compound	symmetry	system	method	remark	result
(010)-oriented MnCr2TeO8 surface	Cmmm	9.6 Å film	hybrid DFT (HSE06)	not the ground state	max. atomic spin moment ms 2.949 μ_B
YRhAl5	P4/mmm	-	vdW-DF3-opt2	doubtful	DOS within ~0.4 eV of EF 0.250 states/eV per atom
BaGaTaO5	C2/c	Cd replacing Ga, 1 in 4	BEEF-vdW	-	calculated maximum gap around the Fermi energy 3.189 eV; calculated ε(lowest unoccupied) − ε(highest occupied) 0.000 eV
Sn2Si3C2Ge3	C2	Al replacing Sn, 1 in 6	DFT (r2SCAN)	-	calculated maximum gap around the Fermi energy 0.315 eV; calculated ε(lowest unoccupied) − ε(highest occupied) 0.000 eV
Y4ScCu5	P4/mmm	(110) surface, 4.8 Å film	DFT (LDA)	doubtful: it includes the strain energy of another functional's geometry	specific surface energy 1.28 J/m^2
(010)-oriented ScAgSnS3 surface	Cmcm	20.5 Å film	hybrid DFT (HSE06)	-	calculated direct band gap 1.997 eV
Ta4NiPt3Si4	P-43m	-	DFT (LDA)	-	calculated band gap Eg 0.00 eV
SrCoSeO6	P312	neutral Li at an interstitial site, 27-atom cell	DFT (r2SCAN)	-	DOS within ~0.4 eV of EF 0.180 states/eV per atom; spin polarization P close to the Fermi level -94.54 %; net magnetic moment of the simulation cell (spin only) 2 μ_B; max. atomic spin moment ms 0.483 μ_B
YHfIr2	P4/mmm	-	vdW-DF	-	DOS within ~0.4 eV of EF 0.649 states/eV per atom
Zr8C4O	P-4m2	-	HSE12s	-	DOS within ~0.4 eV of EF 0.393 states/eV per atom
In4P2AsSb	Cm	Ge replacing P (site 3 of 4), 1 in 8	DFT (r2SCAN)	-	unit-cell parameter a 28.52 Å; lattice constant b 4.298 Å; c 7.548 Å; mean dopant–neighbour distance over the 4 closest atoms 2.600 Å; change in average atomic volume 0.677 %
(10-10)-oriented CoPt2Ni3 surface	P-3m1	4.6 Å film	r2SCAN+rVV10	-	calculated band gap Eg 0.00 eV